First-principles data

[rev-vdW-DF2] Ba2BiSb3 (barium bismuth antimonide) (C2/m, #12) (remark: doubtful: it includes the strain energy of another functional's geometry): energy of mixing from BaBi2 and BaSb2 in the Fd-3m structure = -0.149 meV/atom
[HSE06] intermetallic Pt2Pd3Cu (P4/mmm, #123), (110) surface plane, 5.8 Å film: work function = 5.21 eV
[HSE06] SrBi2S6 (strontium bismuth sulfide) (P-31m, #162): calculated band gap = 0.75 eV
[PBEsol] intermetallic Rh2Co3Ni (P3m1, #156): transverse speed of sound in a polycrystal = 3.338 km/s, elastic Debye temperature = 489.1 K
[r2SCAN] Hf4SbAs2P (P-6m2, #187): lattice constant a = 3.807 Å, lattice constant c = 12.92 Å, density = 10.40 g/cm³, mean distance to the nearest neighbour = 2.687 Å, shortest distance between two atoms = 2.638 Å
[r2SCAN] Li4Sr4BiSb3 (I4mm): bulk modulus = 35 GPa
[r2SCAN+rVV10] intermetallic BaNi4Au8 (I4/mmm, #139), neutral O in an interstitial position (O_i), 26-atom cell: density of states within about 0.4 eV of the Fermi level = 0.802 states/eV per atom
[PBEsol] Hf2MnRh (P4/mmm), Cu substituting for Mn, 1 in 8: density of states within about 0.4 eV of the Fermi level = 0.522 states/eV per atom
[r2SCAN] NbVO5 (niobium vanadium oxide) (Pnma, #62), Mn dopant on a vanadium site (Mn_V), 1 in 4: lattice constant a = 11.86 Å, lattice constant b = 5.551 Å, lattice constant c = 6.962 Å, mean distance from the doped site to its 4 nearest neighbours = 1.675 Å, change in volume per atom = -0.772 %
[RS-DDH] MoZnInF6 (P312), neutral H interstitial, 27-atom cell: calculated gap between filled and empty levels = 4.463 eV, net spin moment of the cell = 8 μB, largest spin moment on one atom = 2.013 μB
[HSE06] Ba2IrO3 (barium iridium oxide) (Immm, #71), (001) surface plane, 13.3 Å film: calculated band gap = 0.00 eV
[OFR2] SrNi2Ge (strontium nickel germanide) (R-3m, #166), (11-20) surface plane, 8.2 Å film: density of states within about 0.2 eV of the Fermi level = 0.789 states/eV per atom
[PBEsol+DMFT] RhCu3Pd2 (P4/mmm): largest lasting moment of a d shell in the paramagnet = 0.307 μB, largest instantaneous moment of a d shell = 1.219 μB, mass enhancement of the quasiparticles = 1.228
[HSEsol] intermetallic Pd8AuSn2 (C2/m, #12), (110) surface plane, 7.8 Å film (remark: doubtful: it includes the strain energy of another functional's geometry): surface energy = 1.58 J/m²
[HSE06] thorium disulphide (Fm-3m, #225), neutral Th-site vacancy (V_Th), 48-atom cell, S-rich (remark: doubtful: it includes the strain energy of another functional's geometry): formation energy = 5.93 eV
[HSE06@PBE] Hg2TeO4 (P2/c, #13): calculated band gap = 1.36 eV